Calculated properties

LAK on r2SCAN geometries gives an H atom (neighbours Ga at 1.65 Å (which has 4 O), Zn at 1.72 Å (3 O); nearest O at 2.53 and 2.58 Å) at an O vacancy with one H 2.0 Å away (charge -1; as H on metal; the missing O was bonded to 1 In and 2 Ga; the metals nearest to the vacant site are In at 1.5 Å, Ga at 2.0 Å, Ga at 2.6 Å, Zn at 3.3 Å and Ga at 3.4 Å) in In-Ga-Zn oxide (amorphous, 2:3:1 metal atomic ratio) (remark: such values missed their lab check, which had only other elements; a learned potential made the glass; it may ionize in a larger cell; metals trap two of the electrons, and in HSE06 such forms are almost never as stable as charge +1) a C_Q (e²qQ/h) of ²H of 0.086 MHz and an asymmetry parameter of the nuclear quadrupole interaction of 0.15.
LAK on r2SCAN geometries predicts that an H atom (neighbours Zn at 1.68 Å (which has 3 O), Zn at 1.77 Å (4 O); nearest O at 2.55 and 2.73 Å; H at 1.73 Å) at two interstitial H from a split H2 (charge 0; as one H on metal and a hydroxyl; the metals nearest to either H are Zn at 1.7 Å, Zn at 1.8 Å, In at 2.7 Å, Zn at 2.7 Å and Zn at 2.7 Å) in In-Ga-Zn oxide (amorphous, 5:1:6 metal atomic ratio) (remark: such values missed their lab check, which had only other elements; a learned potential made the glass) has a C_Q (e²qQ/h) of ²H of 0.045 MHz and an asymmetry parameter of the nuclear quadrupole interaction of 0.81.
HSE06 on r2SCAN geometries predicts that an H atom (of a hydroxyl; nearest O at 0.991 and 1.85 Å; its O has In at 2.14 Å (which has 5 O), In at 2.30 Å (5 O), In at 2.34 Å (5 O)) at an O vacancy holding two H (charge +2; as one H on metal and a hydroxyl; the missing O was bonded to 4 In; nearest metals In at 2.1 Å, In at 2.3 Å, In at 2.5 Å, In at 2.6 Å and Ga at 3.3 Å) in amorphous In-Ga-Zn oxide (In:Ga:Zn = 4:1:1) (remark: such values missed their lab check, which had only other elements; a learned potential made the glass) has a C_Q (e²qQ/h) of ²H of 0.219 MHz and an asymmetry parameter of the nuclear quadrupole interaction of 0.06.
DFT-r2SCAN predicts that an H atom (of a hydroxyl; nearest O at 1.002 and 1.68 Å; its O has Zn at 2.01 Å (which has 4 O), Zn at 2.05 Å (4 O), Zn at 2.16 Å (4 O)) at interstitial H (charge +1; as a hydroxyl; nearest metals Zn at 2.3 Å, Zn at 2.3 Å, Zn at 2.4 Å, Zn at 2.6 Å and Zn at 2.9 Å) in non-crystalline Ga-Zn oxide of metal composition Ga:Zn = 1:5 (remark: such values missed their lab check, which had only other elements; a learned potential made the glass) has a C_Q (e²qQ/h) of ²H of 0.187 MHz and an asymmetry parameter of the nuclear quadrupole interaction of 0.01.
LAK on r2SCAN geometries gives an H atom (neighbours Ga at 1.58 Å (which has 3 O), Ga at 1.96 Å (4 O); nearest O at 2.42 and 2.56 Å) at interstitial H (charge -1; as H on metal; nearest metals Ga at 1.6 Å, Ga at 2.0 Å, Ga at 2.9 Å, In at 3.0 Å and Zn at 3.3 Å) in amorphous In-Ga-Zn oxide (In:Ga:Zn = 1:3:6) (remark: such values missed their lab check, which had only other elements; a learned potential made the glass; usually not the lowest form at this charge) a C_Q (e²qQ/h) of ²H of 0.072 MHz and an asymmetry parameter of the nuclear quadrupole interaction of 0.34.
LAK on r2SCAN geometries gives an H atom (neighbours Zn at 1.62 Å (which has 3 O), Zn at 1.87 Å (4 O), Zn at 2.05 Å (4 O); nearest O at 2.69 and 2.72 Å) at interstitial H (charge -1; as H on metal; nearest metals Zn at 1.6 Å, Zn at 1.9 Å, Zn at 2.1 Å, Zn at 3.0 Å and Zn at 3.1 Å) in non-crystalline In-Zn oxide of metal composition In:Zn = 1:5 (remark: such values missed their lab check, which had only other elements; a learned potential made the glass; usually not the lowest form at this charge) a C_Q (e²qQ/h) of ²H of 0.058 MHz and an asymmetry parameter of the nuclear quadrupole interaction of 0.57.
DFT-r2SCAN predicts that an H atom (of a hydroxyl; nearest O at 0.997 and 1.74 Å; its O has Zn at 2.01 Å (which has 4 O), Zn at 2.05 Å (4 O), In at 2.42 Å (5 O)) at an O vacancy holding two H (charge +2; as one H on metal and a hydroxyl; the missing O was bonded to 2 In and 2 Zn; nearest metals In at 2.1 Å, In at 2.2 Å, Zn at 2.6 Å, Zn at 3.1 Å and Zn at 3.2 Å) in In-Ga-Zn oxide (amorphous, 2:1:3 metal atomic ratio) (remark: such values missed their lab check, which had only other elements; a learned potential made the glass) has a C_Q (e²qQ/h) of ²H of 0.202 MHz and an asymmetry parameter of the nuclear quadrupole interaction of 0.02.
LAK on r2SCAN geometries predicts that an H atom (of a hydroxyl; nearest O at 1.000 and 1.67 Å; its O has Ga at 1.90 Å (which has 4 O), Zn at 2.00 Å (5 O)) at interstitial H (charge +1; as a hydroxyl; nearest metals Ga at 2.2 Å, Ga at 2.4 Å, Zn at 2.5 Å, In at 3.0 Å and In at 3.0 Å) in In-Ga-Zn oxide (amorphous, 3:2:1 metal atomic ratio) (remark: such values missed their lab check, which had only other elements; a learned potential made the glass) has a C_Q (e²qQ/h) of ²H of 0.188 MHz and an asymmetry parameter of the nuclear quadrupole interaction of 0.15.
DFT-r2SCAN gives an H atom (neighbours Ga at 1.57 Å (which has 3 O); nearest O at 2.72 and 2.76 Å) at an O vacancy holding one H (charge +1; as H on metal; the missing O was bonded to 2 Ga and 1 Zn; nearest metals Ga at 1.6 Å, Zn at 2.6 Å, Ga at 2.7 Å, Ga at 2.9 Å and Ga at 3.1 Å) in In-Ga-Zn oxide (amorphous, 1:2:1 metal atomic ratio) (remark: such values missed their lab check, which had only other elements; a learned potential made the glass) a C_Q (e²qQ/h) of ²H of 0.069 MHz and an asymmetry parameter of the nuclear quadrupole interaction of 0.07.
LAK on r2SCAN geometries gives an H atom (of a hydroxyl; nearest O at 0.983 and 1.70 Å; its O has Ga at 1.89 Å (which has 3 O), In at 2.22 Å (6 O)) at an O vacancy holding two H (charge +2; as one H on metal and a hydroxyl; the missing O was bonded to 3 Ga; nearest metals Ga at 1.5 Å, Zn at 2.9 Å, Ga at 3.0 Å, Ga at 3.0 Å and Ga at 3.0 Å) in In-Ga-Zn oxide (amorphous, 1:4:1 metal atomic ratio) (remark: such values missed their lab check, which had only other elements; a learned potential made the glass; includes a lasting rearrangement of the glass) a C_Q (e²qQ/h) of ²H of 0.232 MHz and an asymmetry parameter of the nuclear quadrupole interaction of 0.09.
LAK on r2SCAN geometries gives an H atom (neighbours In at 1.85 Å (which has 5 O), In at 2.02 Å (5 O); nearest O at 2.54 and 2.71 Å) at an O vacancy holding one H (charge -1; as H on metal; the missing O was bonded to 4 In; nearest metals In at 1.9 Å, In at 2.2 Å, In at 2.4 Å, In at 2.4 Å and In at 3.4 Å) in amorphous form of In₂O₃ (remark: such values missed their lab check, which had only other elements; a learned potential made the glass; it may ionize in a larger cell; metals trap two of the electrons, and in HSE06 such forms are almost never as stable as charge +1; includes a lasting rearrangement of the glass; the sign means little, as η is near 1) a C_Q (e²qQ/h) of ²H of 0.036 MHz and an asymmetry parameter of the nuclear quadrupole interaction of 0.98.
LAK on r2SCAN geometries predicts that an H atom (neighbours Zn at 1.84 Å (which has 4 O), Ga at 1.86 Å (4 O), In at 1.97 Å (5 O); nearest O at 2.46 and 2.58 Å) at an O vacancy holding one H (charge +1; as H on metal; the missing O was bonded to 1 In, 2 Ga and 1 Zn; nearest metals Ga at 1.8 Å, Zn at 1.8 Å, In at 2.2 Å, Ga at 2.9 Å and In at 3.7 Å) in In-Ga-Zn oxide (amorphous, 2:1:1 metal atomic ratio) (remark: such values missed their lab check, which had only other elements; a learned potential made the glass) has a C_Q (e²qQ/h) of ²H of -0.035 MHz and an asymmetry parameter of the nuclear quadrupole interaction of 0.64.
HSE06 on r2SCAN geometries predicts that an H atom (neighbours Ga at 1.54 Å (which has 3 O); nearest O at 2.59 and 2.77 Å) at an O vacancy holding one H (charge -1; as H on metal; the missing O was bonded to 1 In and 2 Ga; nearest metals Ga at 1.7 Å, In at 1.9 Å, Ga at 2.1 Å, Ga at 3.1 Å and Ga at 3.6 Å) in non-crystalline In-Ga oxide of metal composition In:Ga = 1:5 (remark: such values missed their lab check, which had only other elements; a learned potential made the glass; metals trap two of the electrons, and in HSE06 such forms are almost never as stable as charge +1) has a C_Q (e²qQ/h) of ²H of 0.081 MHz and an asymmetry parameter of the nuclear quadrupole interaction of 0.01.
HSE06 on r2SCAN geometries gives an H atom (of a hydroxyl; nearest O at 0.981 and 2.53 Å; its O has Zn at 2.08 Å (which has 5 O), In at 2.17 Å (6 O), In at 2.32 Å (6 O)) at interstitial H (charge -1; as a hydroxyl; nearest metals In at 2.2 Å, In at 2.5 Å, Zn at 2.5 Å, In at 2.9 Å and Zn at 3.2 Å) in amorphous In-Zn oxide (In:Zn = 2:1) (remark: such values missed their lab check, which had only other elements; a learned potential made the glass; it may ionize in a larger cell; metals trap two of the electrons, and in HSE06 such forms are almost never as stable as charge +1) a C_Q (e²qQ/h) of ²H of 0.263 MHz and an asymmetry parameter of the nuclear quadrupole interaction of 0.07.
LAK on r2SCAN geometries predicts that an H atom (of a hydroxyl; nearest O at 0.983 and 1.73 Å; its O has In at 2.15 Å (which has 5 O), In at 2.20 Å (6 O)) at an O vacancy holding two H (charge 0; as one H on metal and a hydroxyl; the missing O was bonded to 3 In; nearest metals In at 2.0 Å, In at 2.2 Å, In at 2.3 Å, Zn at 3.0 Å and In at 3.2 Å) in amorphous form of InGaZnO₄ (remark: such values missed their lab check, which had only other elements; a learned potential made the glass; includes a lasting rearrangement of the glass) has a C_Q (e²qQ/h) of ²H of 0.228 MHz and an asymmetry parameter of the nuclear quadrupole interaction of 0.06.
HSE06 on r2SCAN geometries predicts that an H atom (neighbours Ga at 1.55 Å (which has 3 O); nearest O at 2.68 and 2.71 Å) at interstitial H (charge -1; as H on metal; nearest metals Ga at 1.6 Å, Ga at 2.5 Å, Zn at 2.7 Å, Ga at 2.8 Å and Zn at 3.0 Å) in non-crystalline Ga-Zn oxide of metal composition Ga:Zn = 1:1 (remark: such values missed their lab check, which had only other elements; a learned potential made the glass; usually not the lowest form at this charge; includes a lasting rearrangement of the glass) has a C_Q (e²qQ/h) of ²H of 0.079 MHz and an asymmetry parameter of the nuclear quadrupole interaction of 0.04.
HSE06 on r2SCAN geometries gives an H atom (neighbours Ga at 1.53 Å (which has 3 O); nearest O at 2.59 and 2.63 Å) at interstitial H (charge -1; as H on metal; nearest metals Ga at 1.5 Å, In at 2.5 Å, Ga at 2.6 Å, Ga at 3.1 Å and In at 3.4 Å) in non-crystalline In-Ga oxide of metal composition In:Ga = 2:1 (remark: such values missed their lab check, which had only other elements; a learned potential made the glass; usually not the lowest form at this charge; includes a lasting rearrangement of the glass) a C_Q (e²qQ/h) of ²H of 0.084 MHz and an asymmetry parameter of the nuclear quadrupole interaction of 0.08.
LAK on r2SCAN geometries gives an H atom (neighbours Ga at 1.55 Å (which has 4 O); nearest O at 2.77 and 2.79 Å) at an O vacancy holding one H (charge +1; as H on metal; the missing O was bonded to 2 Ga and 1 Zn; nearest metals Ga at 1.7 Å, Zn at 3.0 Å, Ga at 3.0 Å, Ga at 3.2 Å and Ga at 3.5 Å) in non-crystalline Ga-Zn oxide of metal composition Ga:Zn = 2:1 (remark: such values missed their lab check, which had only other elements; a learned potential made the glass; includes a lasting rearrangement of the glass) a C_Q (e²qQ/h) of ²H of 0.081 MHz and an asymmetry parameter of the nuclear quadrupole interaction of 0.02.
DFT-r2SCAN predicts that an H atom (neighbours Zn at 1.54 Å (which has 3 O), In at 1.92 Å (4 O); nearest O at 2.29 and 2.55 Å) at an O vacancy with one H 3.6 Å away (charge -1; as H on metal; the missing O was bonded to 1 In and 3 Zn; the metals nearest to the vacant site are In at 2.0 Å, Zn at 2.1 Å, In at 2.4 Å, In at 2.6 Å and Zn at 3.1 Å) in amorphous In-Zn oxide (In:Zn = 1:1) (remark: such values missed their lab check, which had only other elements; a learned potential made the glass; it may ionize in a larger cell; metals trap two of the electrons, and in HSE06 such forms are almost never as stable as charge +1) has a C_Q (e²qQ/h) of ²H of 0.071 MHz and an asymmetry parameter of the nuclear quadrupole interaction of 0.47.
DFT-r2SCAN predicts that an H atom (of a hydroxyl; nearest O at 0.980 and 1.80 Å; its O has Zn at 1.99 Å (which has 4 O), In at 2.23 Å (6 O), In at 2.35 Å (5 O)) at interstitial H (charge -1; as a hydroxyl; nearest metals Zn at 2.2 Å, Zn at 2.2 Å, Zn at 2.6 Å, In at 2.7 Å and In at 2.9 Å) in non-crystalline In-Zn oxide of metal composition In:Zn = 1:2 (remark: such values missed their lab check, which had only other elements; a learned potential made the glass; it may ionize in a larger cell; metals trap two of the electrons, and in HSE06 such forms are almost never as stable as charge +1) has a C_Q (e²qQ/h) of ²H of 0.241 MHz and an asymmetry parameter of the nuclear quadrupole interaction of 0.09.
HSE06 on r2SCAN geometries gives an H atom (neighbours In at 1.97 Å (which has 4 O), In at 2.01 Å (5 O), In at 2.40 Å (5 O); nearest O at 2.60 and 2.66 Å) at an O vacancy holding one H (charge -1; as H on metal; the missing O was bonded to 4 In; nearest metals In at 2.0 Å, In at 2.3 Å, In at 2.3 Å, In at 2.3 Å and In at 3.6 Å) in non-crystalline In-Ga oxide of metal composition In:Ga = 3:1 (remark: such values missed their lab check, which had only other elements; a learned potential made the glass; it may ionize in a larger cell; metals trap two of the electrons, and in HSE06 such forms are almost never as stable as charge +1) a C_Q (e²qQ/h) of ²H of 0.026 MHz and an asymmetry parameter of the nuclear quadrupole interaction of 0.65.
DFT-r2SCAN gives an H atom (neighbours Ga at 1.72 Å (which has 4 O), In at 2.01 Å (5 O); nearest O at 2.52 and 2.53 Å) at an O vacancy holding one H (charge +1; as H on metal; the missing O was bonded to 1 In and 2 Ga; nearest metals Ga at 1.9 Å, In at 2.3 Å, Ga at 2.5 Å, Ga at 2.8 Å and Ga at 3.5 Å) in non-crystalline In-Ga oxide of metal composition In:Ga = 1:2 (remark: such values missed their lab check, which had only other elements; a learned potential made the glass) a C_Q (e²qQ/h) of ²H of 0.053 MHz and an asymmetry parameter of the nuclear quadrupole interaction of 0.23.
HSE06 on r2SCAN geometries gives an H atom (neighbours In at 1.80 Å (which has 5 O); nearest O at 2.58 and 2.70 Å; H at 1.87 Å) at two interstitial H from a split H2 (charge 0; as one H on metal and a hydroxyl; the metals nearest to either H are In at 1.8 Å, Ga at 2.3 Å, In at 2.7 Å, In at 2.7 Å and In at 2.8 Å) in non-crystalline In-Ga oxide of metal composition In:Ga = 1:1 (remark: such values missed their lab check, which had only other elements; a learned potential made the glass) a C_Q (e²qQ/h) of ²H of 0.044 MHz and an asymmetry parameter of the nuclear quadrupole interaction of 0.11.
HSE06 on r2SCAN geometries gives an H atom (neighbours Ga at 1.69 Å (which has 4 O), Zn at 1.72 Å (2 O); nearest O at 2.44 and 2.51 Å) at an O vacancy with one H 2.4 Å away (charge -1; as H on metal; the missing O was bonded to 1 In, 1 Ga and 2 Zn; the metals nearest to the vacant site are Zn at 1.5 Å, Zn at 1.6 Å, In at 2.0 Å, Ga at 3.0 Å and Ga at 3.6 Å) in amorphous In-Ga-Zn oxide (In:Ga:Zn = 1:1:2) (remark: such values missed their lab check, which had only other elements; a learned potential made the glass; it may ionize in a larger cell; metals trap two of the electrons, and in HSE06 such forms are almost never as stable as charge +1; includes a lasting rearrangement of the glass) a C_Q (e²qQ/h) of ²H of 0.072 MHz and an asymmetry parameter of the nuclear quadrupole interaction of 0.22.